In experiments on In2Si2O7 (C2/m), the density is 5112 kg/m³. r2SCAN meta-GGA gives monoclinic In2Si2O7 (C2/m) a mass density of 5.01 g/cm3, an E_compound − E_competing phases of -22 meV/atom and an atomisation energy per atom of 5.58 eV atom⁻¹.
r2SCAN meta-GGA gives the (100) surface of monoclinic TiGe2O6 (C2/c) a surface energy σ of 0.7 J m-2.
r2SCAN+rVV10 predicts that double perovskite Cs2AgAsCl6 has a cell volume per atom of 28 Å^3/atom.
r2SCAN+rVV10, Reuss's bound at 300 K predicts that monoclinic IrSb2 (P21/c) has a r2SCAN Reuss-averaged bulk modulus at 300 K of 129.3 GPa.